IrSF (P3m1, #156), sheet, 4 layers by r2SCAN+D3(BJ) (remark: doubtful: the smearing may have much effect on the result) → ionization energy 3.91 eV
Hf2S3Te (C2/m, #12), sheet, 1 layer by rVV10 (remark: doubtful) → ionization energy 5.14 eV
K3OBr (P4/mbm, #127), (100) surface, 18.2 Å film by r²SCAN → ionization energy 1.52 eV
FrRuF6 (R-3m, #166), (11-20) surface, 8.1 Å film by HSE → ionization energy 9.55 eV
ScPoBr (Pmmn, #59), sheet, 2 layers by rVV10 → ionization energy 4.79 eV
LuScS2Br2 (Pmm2, #25), sheet, 1 layer by r2SCAN+D3(BJ) (remark: doubtful) → ionization energy 7.05 eV
Ag2ZrCl6 (R-3, #148), (0001) surface, 17.5 Å film by r²SCAN → ionization energy 7.12 eV
RbKC2 (Pnma, #62), (010) surface, 14.3 Å film by GGA-PBEsol → ionization energy 3.52 eV
HfZrN2O (I4mm), (100) surface, 6.0 Å film by TM → ionization energy 4.64 eV
Ag2SnTe3 (Fdd2, #43), (010) surface, 20.3 Å film by PBEsol+D3(BJ) → ionization energy 4.77 eV
Cd2Hg2STe3 (Cm, #8), (010) surface, 9.0 Å film by HSE → ionization energy 5.74 eV
Cd4HgS2Se3 (R3m, #160), (11-20) surface, 8.5 Å film by HSE → ionization energy 6.28 eV
Rb2MgHF3 (Immm, #71), (100) surface, 6.1 Å film by r2SCAN+rVV10 → ionization energy 4.79 eV
Cs2RbFeF6 (Fm-3m, #225), (110) surface, 9.7 Å film by HISS → ionization energy 8.26 eV
Hf2TiS5Se (Cm, #8), sheet, 2 layers by r2SCAN+rVV10 → ionization energy 6.29 eV
Ruddlesden-Popper Sr2TiO4 (I4/mmm), (100) surface, 9.7 Å film by MS-B86bl → ionization energy 3.72 eV
Y2CN2O2 (P-3m1), (11-20) surface, 3.7 Å film by r2SCAN+rVV10 → ionization energy 5.40 eV
LaCN2F, (110) film, about 13 Å thick (on the ordered crystal's own axes), with Cl for the outermost F by r²SCAN → ionization energy 6.44 eV
HgGaTeI (P3m1), sheet, 3 layers by HSEsol (remark: doubtful) → ionization energy 4.84 eV
ScIn2AlN4 (R3m, #160), (11-20) surface, 6.3 Å film by r2SCAN+D3(BJ)-ATM → ionization energy 4.59 eV
zirconium fluoride (Ccce, #68), sheet, 3 layers by HSE06+D3 → ionization energy 11.52 eV
Hf2Sn2PtSe10 (Cm), sheet, 1 layer by r²SCAN → ionization energy 5.99 eV
Cs2TlSb (Imm2, #44), (100) surface, 9.2 Å film by PBEsol+D3(BJ) → ionization energy 1.97 eV
Sr2Cu2ZnO2Se2 (I4/mmm, #139), (100) surface, 6.0 Å film by r2SCAN+D3(BJ)-ATM → ionization energy 3.47 eV